Q: What does LDA give for a (10-10) film of Zr6Ga2Al (about 13 Å thick (on the ordered crystal's own axes), with In for the outermost Ga)?
A: The vacuum work function is 4.18 eV.

Task: estimate the GAM result for a (10-10) film of Sr2CaAg6 (about 7 Å thick ({11-20} on the underlying hexagonal axes)).
Answer: vacuum work function 3.47 eV

Q: What does HSE06 give for a (110) film of ordered Ba0.75Ca0.25 (about 14 Å thick, with Sr for the outermost Ba) (remark: doubtful: this k-mesh is coarse for a metal)?
A: The vacuum work function is 2.41 eV.

Task: estimate the N12 result for the (110) surface of Rh5CoAl4 (P4/mmm) (6.3 Å film).
Answer: vacuum work function 4.53 eV